## β-Si3N4(0001) with 6.0 OH and 6.0 NH per nm², etch step (*N)Si(OH)3 + H2O(g) → *NH + Si(OH)4(g) (H2O breaking the last Si-N back bond, with a neighbouring group of the surface as the proton's relay; once the site has reacted with 2 H2O), 1.50 nm² cell
RPBE//r2SCAN+rVV10 results
remark: r2SCAN+rVV10 missed its lab check on barriers; the reference surface relaxed to a lower form; the surface is metastable, as it has a lower form
Ea (from the adsorbed state): 1.80 eV
saddle-point energy relative to the separated-reactant asymptote: 1.62 eV
reverse barrier height measured from the adsorbed product state: 2.35 eV

## beta-gallium(III) oxide (space group #12), Vac_Ga–In_Ga, charge -1, spin 1, on the Ga site with 4 O at a mean 1.84 Å and the Ga site with 6 O at a mean 2.00 Å, about Cs symmetry, nucleus: Ga with 6 O at 1.97 to 2.00 Å, part of the defect, 3.78 Å from the atom with the most spin
HSE06 results
remark: the isotropic part lacks core polarization
isotropic hyperfine parameter a(⁶⁹Ga): -1.75 MHz
dipolar hyperfine coupling T(⁶⁹Ga) (A∥ = A_iso + 2T): 0.37 MHz